compound; symmetry; theory; result
CoIr2Pt; P4mm; r2SCAN; "elastic tensor component C11 572 GPa; elastic tensor component C12 128 GPa; elastic tensor component C13 198 GPa; elastic tensor component C33 379 GPa; elastic tensor component C44 166 GPa; elastic tensor component C66 107 GPa"
K3Fe2O4; Fdd2; r2SCAN+U; "avg. Bader vol. (K) 18.7 Å3; avg. Bader vol. (Fe) 11.0 Å3; avg. Bader vol. (O) 16.3 Å3"